Crystal; Space group; Case; Method; Surface energy [J/m²]
ZrVMo(1 1 0); Imma; -; r2SCAN meta-GGA; 2.51
ZnGeAsP; I212121; (001) surface; r2SCAN meta-GGA; 0.83
La2MgMnO6; R-3; (10-14) surface; r2SCAN meta-GGA; 1.31
Mg6ZnMnO8(1 1 2); P4/mmm; -; r2SCAN+U; 2.53
RbHCl2(1 1 2); I4/mcm; -; r2SCAN meta-GGA; 0.13
hexagonal Mg2Ni(11-22); P6222; NM calculation; r2SCAN meta-GGA; 1.24
Sn5Se6(0 1 0); C2/m; -; r2SCAN+rVV10; 0.34
FeCo7(1 0 0); Im-3m; -; r2SCAN meta-GGA; 2.72
Hf6NiAl2; Ama2; (031) surface, no spin; r2SCAN meta-GGA; 2.05
TeSe(10-12); P3121; -; r2SCAN+rVV10; 0.30
Fe13Ga3; Amm2; (011) surface; r2SCAN meta-GGA; 2.06
P2O3F4 (pyrophosphoryl fluoride); Pcca; (1 0 2) face; r2SCAN+rVV10; 0.17